formula, system, functional, remark, "ε(-1/-2) − E_VBM, a-In2O3 [eV]"
O interstitial near the amorphous HfO2/amorphous In2O3 interface, "2.4 Å into the amorphous HfO2 from interface 1, bonded to 1 Hf + 2 O at charge +2, bonded to 2 Hf + 2 In at charge -2", TASK, one site in one model; a metastable level in HSE06; the glass itself may hold the carrier; the defect moves or rebonds away from this site; the same calculation in HSE06 missed its lab check, 0.25